DFT results

the reaction cyclo[C(CCH)CHCHCHCHCH]* → cyclo[C(CCH)CCHCHCHCH]* + H* on Mo(110) was studied in optB88-vdW//rev-vdW-DF2 (remark: not checked against measurements), where its ΔE_rxn (species adsorbed separately) equals 0.18 eV.

Within RPBE//rev-vdW-DF2, cleavage of hydrogen from surface-bound CH3CH2CH2CH2, with CH3CH2CH2CH and H both staying adsorbed, on θ-CuAl2(001) terminated by aluminum (remark: not checked against measurements) is found to have a ΔE_rxn (species adsorbed separately) of 0.10 eV.

Within rev-vdW-DF2, the surface reaction Mo(OH)N(ads) → MoN(ads) + OH(ads) on Mo/N-terminated β-Mo2N(001) (remark: this method puts whole depositions too far uphill) is found to have a ΔE_rxn (species adsorbed separately) of 0.93 eV.

Ti(NH)Br4(a) → TiBr4(a) + NH(a), TiN(100), N/Ti termination was studied in RPBE//rev-vdW-DF2 (remark: this method puts whole depositions too far uphill), where its ΔE_rxn (species adsorbed separately) equals 0.33 eV.

The reaction Si-C + CH3OH → Si-OCH3 + H-C of one molecule with one Si-C bond in amorphous SiCN:H dielectric whose H atomic fraction is 39% (represented by Si36N22C28H54) (representative scissile bond of 1.87 Å, attacked Si center bearing 1 N and 3 C, departing C bearing 2 H and 2 Si, angled 105°, 113° and 117° from that bond) was studied in r2SCAN+rVV10 (remark: this method missed its lab check on reaction energies; the glass is a bond-switching model), where its E(product) − E(empty glass) − E(free molecule) equals 0.15 eV.

Within HSE06-D3(BJ)//r2SCAN+rVV10, the reaction RuCpEt(CO)2 → Ru(C5H5)Et(CO)* + CO (RuCpEt(CO)2 = dicarbonyl(cyclopentadienyl)(ethyl)ruthenium) on amorphous SiO2 with 4.1 OH per nm² (1.45 nm² cell) (remark: not checked against measurements; one patch of a glass that a learned potential made; the slab has a lower form) is found to have a final-state energy with products adsorbed, relative to reactants at infinite separation of 1.01 eV, an E(separated products) − E(separated reactants) of 1.28 eV, an energy of the separated products relative to the separated reactants, with surface annealing of 1.13 eV and a product desorption energy of 0.27 eV.

Within RPBE//rev-vdW-DF2, the reaction Rh(chd)* → Rh(cyclo[CH2CHCHCHCHCH])* + H* on Rh(111) (chd: 1,3-cyclohexadiene) (remark: this method puts whole depositions too far uphill) is found to have a ΔE_rxn (species adsorbed separately) of 0.30 eV.

bond scission in Ta(CH2)(CH3)2Cl2* to give Ta(CH3)2Cl2* and CH2* on the N-terminated ε-TaN(10-11) slab was studied in rev-vdW-DF2 (remark: this method puts whole depositions too far uphill), where its ΔE_rxn (species adsorbed separately) equals -0.56 eV.

Within ωB97M-V//r2SCAN+rVV10, the reaction [C2H5O]* + HfCl4 → Cl* + [C2H5O]HfCl3 at a full inhibitor layer of ethanol (bound by EtOH + OH* → C2H5O* + H2O; 4.5 per nm²), less one molecule per cell, on hydroxylated monoclinic ZrO2(-111), with 4.5 bridging OH per nm² (1.33 nm² cell) (remark: not checked against measurements) is found to have an E(separated products) − E(separated reactants) of -0.27 eV.

Within optB88-vdW//rev-vdW-DF2, the reaction CH2C(CH2)CO* → CH2CCH2* + CO* on Ru(10-11) (remark: not checked against measurements) is found to have a ΔE_rxn (species adsorbed separately) of -0.55 eV.

Al(CH3CH(CH2)CH3)2Cl* decomposition to Al(CH3CH(CH2)CH3)Cl* and CH3CH(CH2)CH3* on the Al-terminated (110) surface of Al3Ti was studied in RPBE//rev-vdW-DF2 (remark: this method puts whole depositions too far uphill), where its ΔE_rxn (species adsorbed separately) equals -0.48 eV.

Within RPBE//rev-vdW-DF2, the reaction N2* → 2 N* on Si-terminated HfSi(210) (axes b < c < a) (remark: not checked against measurements) is found to have a ΔE_rxn (species adsorbed separately) of -1.38 eV.

the reaction SiH3SiH2SiH2* → SiH3SiH2* + SiH2* on Si-terminated MnP-type RhSi(011) (axes b < a < c) was studied in RPBE//rev-vdW-DF2 (remark: not checked against measurements; an adsorbate has partly split), where its ΔE_rxn (species adsorbed separately) equals -0.66 eV.

Al–ligand bond cleavage on Al-terminated Al3Ta(110) (Al(CH3CH(CH2)CH3)F* → AlF* + CH3CH(CH2)CH3*) was studied in rev-vdW-DF2 (remark: this method puts whole depositions too far uphill), where its ΔE_rxn (species adsorbed separately) equals 0.82 eV.

Within rev-vdW-DF2//r2SCAN+rVV10, the reaction F* + SiF3* → SiF4 (ligand's removal by a reducing agent's fragment; following SiF4 → SiF3* + F*; the grafted Si is bonded to one Ir of the surface) on clean iridium (111) surface (A = 1.02 nm² per surface cell) (remark: not checked against measurements) is found to have a reaction energy including product desorption of -0.45 eV, a reaction energy with products still adsorbed of -0.64 eV and an E_des of the gaseous product of 0.19 eV.

the reaction Al(N(CH3)2)3Cl* → Al(N(CH3)2)3* + Cl* on Al/Rh-terminated RhAl(110) was studied in RPBE//rev-vdW-DF2 (remark: this method puts whole depositions too far uphill), where its ΔE_rxn (species adsorbed separately) equals -0.63 eV.